Calculated properties

Compound	Symmetry	System	Functional	Result
NiMoB2	Pnma	-	LDA	average DOS within approximately ±0.4 eV of the Fermi level 0.286 states/eV per atom
Ti5Zn2Al	I4/mmm	(100) surface, 7.9 Å film	r²SCAN	vacuum work function 3.94 eV
ZrHf3Sc4N8	R-3m	-	optB88-vdW	average DOS within approximately ±0.4 eV of the Fermi level 0.232 states/eV per atom
CaZn2GaAl	Imm2	-	mBEEF	average DOS within approximately ±0.2 eV of the Fermi level 0.341 states/eV per atom
Rb2MnF5	P4/mmm	Pb substituting for Mn, 1 in 4	HSE06	substitution energy 4.14 eV
RhTeBr	-	O substituting for Br in a sheet, 1 in 12	r²SCAN	E_vac − E_VBM 5.63 eV
Ga2PdSr	R-3m	(11-20)-oriented surface, 4.3 Å film	PBEsol	surface energy σ 0.96 J/m^2
Al3BN2P2	P3m1	(11-20)-oriented surface, 6.6 Å film	HSE12s	calculated Eg 2.45 eV